When ordered MgS0.5Se0.5 in R3m is calculated with PET-OMAD-S (machine-learned potential), the second-order elastic constant C44 is 12.46 GPa, the VRH Poisson's ratio is 0.366, the longitudinal acoustic velocity (polycrystalline average) is 5.037 km s⁻¹, the transverse wave speed c_T in a polycrystalline solid is 2.313 km s⁻¹ and the Debye temperature (elastic) is 267.9 K.

We ran LDA on GeSe2 (germanium diselenide) in I-42d (remark: doubtful: it relaxed to a cell whose proportions differ from the given one's by over 8%) and found that its volume per atom is 25.1 Å³ per atom.

When cubic STO in Pm-3m is calculated with r2SCAN (remark: doubtful: it includes the strain energy of another functional's geometry), the energy relative to the R3m phase is 0.37 meV/atom.

We ran PBE+U on Ba3Mn2MoO9 in P6_3/mmc and found that its volume per atom is 13.9 Å³ per atom.

When TiTa5Ru6 in P2/m (at a pressure of 3 GPa) is calculated with r2SCAN, the unit cell dimension a is 5.391 Å, the lattice parameter b is 4.346 Å, the cell length c is 7.921 Å, the ρ_calc is 14.02 g/cm^3, the mean NN distance is 2.633 Å and the shortest Ta–X distance (X in the first shell) is 2.618 Å.

We ran LDA on ZnCdTe2 in P-4m2 (+2.4% biaxial strain in the (001) plane) and found that its frequency of the lowest Γ-point optical mode (negative values denote imaginary frequencies) is 46.42 cm^-1.

We ran r2SCAN on LaCuSTe in P2_1/c ((010)-plane biaxial strain: +1.5%) and found that its distance from lanthanum to the furthest atom in its first coordination sphere is 3.711 Å and its strain perpendicular to the (010) plane is -0.946 %.

When GaAlAs2 in Pmc21 is calculated with HSE06@PBE, the calculated bandgap energy is 1.75 eV.

When YScAlInN4 in Cm (-2.4% uniaxial strain along [001]) is calculated with PET-MAD-S 1.6 (machine-learned potential), the volume per atom is 11.9 Å³ per atom.

When WMnS2Se2 in P3m1 is calculated with rev-vdW-DF2, the calculated bandgap energy is 0.00 eV.

We ran PBEsol on zinc blende magnesium selenide and found that its static dielectric constant is 7.2.

When ordered Cd0.8Hg0.2Te in R3m is calculated with PBEsol, the volume per atom is 34.3 Å³ per atom.

When ordered HfS0.25Se1.75 in Cm ((100)-plane biaxial strain: +1.2%) is calculated with LAK (remark: doubtful), the effective mass of electrons is 0.56 m_0.

We ran AM05 on alpha-cadmium sulphate in Pmn2_1 ((001)-plane biaxial strain: +3%) and found that its E(ε) − E(0) is 8.319 meV/atom and its average in-plane stress (tensile positive) is 3.481 GPa.

We ran optB88-vdW on SrPbRu2O6 in I-42m and found that its calculated bandgap energy is 0.00 eV.

When Au2O3 (auric oxide) in Fdd2 is calculated with PBEsol, the distance from gold to the furthest atom in its first coordination sphere is 2.063 Å.